Calculated properties

With r2SCAN, we obtain for Cu4SnO5 (copper tin oxide) [I4/m, No. 87] a density of states within about 0.2 eV of the Fermi level of 0.517 states/eV per atom.

With SevenNet-l3i5 (machine-learned potential), we obtain for Ir8Ag intermetallic [I4/mmm, No. 139] a volume of 14.7 Å³ per atom.

With PET-OMAD-S (machine-learned potential), we obtain for TlPbSbBr6 [P312, No. 149] a volume of 37.2 Å³ per atom.

Calculations on Ca2NiCu3Ga4 intermetallic [P-4m2, No. 115] with r2SCAN+rVV10 (remark: doubtful) yield a density of states within about 0.2 eV of the Fermi level of 0.418 states/eV per atom.

With HSE06, we obtain for Cs3KRb2Te6 (cesium potassium rubidium telluride) [Imm2, No. 44] a theoretical smallest direct gap of 1.995 eV.

With PBEsol, we obtain for Li2Ti3NbO8 [P4332] a Poisson's ratio (Hill average) of 0.304, a longitudinal speed of sound in a polycrystal of 7.149 km/s, a transverse speed of sound in a polycrystal of 3.792 km/s and an elastic Debye temperature of 572.6 K.

With WC, we obtain for Hf4CdGaN2 (hafnium cadmium gallium nitride) [P-6m2, No. 187] a density of states within about 0.2 eV of the Fermi level of 0.323 states/eV per atom.

With r2SCAN, we obtain for NiB4 (nickel boride) [R-3m, No. 166] (+1.6% (0001) biaxial strain) a density of states within about 0.2 eV of the Fermi level of 0.167 states/eV per atom, an energy relative to the unstrained cell of 4.886 meV/atom and a mean in-plane stress, positive in tension of 6.571 GPa.

With PBEsol, we obtain for AuAgSn4 [P4/mmm] a volume of 24.8 Å³ per atom.

In experiments on Xe (solid, Fm-3m) at ambient pressure, the band gap is 9.33 eV. With TM, we obtain for Xe [Fm-3m, No. 225] (under an applied pressure of 4.5 GPa) a theoretical smallest direct gap of 6.727 eV.

With r2SCAN, we obtain for CaMnAl6 intermetallic [P4/mmm, No. 123] a net moment of 0.38 μB per atom.

Experimentally, unstrained Mo2GaC (MAX phase, P63/mmc) has a = 3.01, c = 13.18 Å. Experimentally, unstrained Mo2GaC (P63/mmc) has a density of 8.79 g/cm³ (theoretical density from lattice parameters). With r2SCAN, we obtain for Mo2GaC MAX phase [P63/mmc] (-0.8% uniaxial strain along [0001]) a lattice constant a of 3.074 Å, a lattice constant c of 12.97 Å, a density of 8.561 g/cm³, a mean distance to the nearest neighbour of 2.273 Å, a shortest distance from Ga to its first shell of neighbours of 2.742 Å and a longest distance from Ga to its first shell of neighbours of 3.074 Å.

Calculations on Zr2TiPt4Si4 (zirconium titanium platinum silicide) [Immm, No. 71] (uniaxially strained by -2.4% along [010]) with PBEsol+DMFT yield a largest lasting moment of a d shell in the paramagnet of 0.205 μB, a largest instantaneous moment of a d shell of 1.626 μB and a mass enhancement of the quasiparticles of 1.096.

With rVV10, we obtain for C6Cl6 [P21/c] (+0.5% biaxial strain in the (100) plane) (remark: doubtful) a hole mass (harmonic mean over directions) of 3.018 m_e.

With BEEF-vdW, we obtain for Hf2S2SeTe [Cm, No. 8] (50% unlike-species pairs, Cm ordering) (remark: doubtful: it includes the strain energy of another functional's geometry) an energy of formation of -1.16 eV per atom.

With r2SCAN, we obtain for PbMgS2 (lead magnesium sulfide) [R-3m, No. 166] (under an applied pressure of 1.5 GPa) a lattice constant a of 3.890 Å, a lattice constant c of 19.71 Å, a density of 5.702 g/cm³, a mean distance to the nearest neighbour of 2.715 Å and a mean distance from the Mg site to its 6 nearest neighbours of 2.640 Å.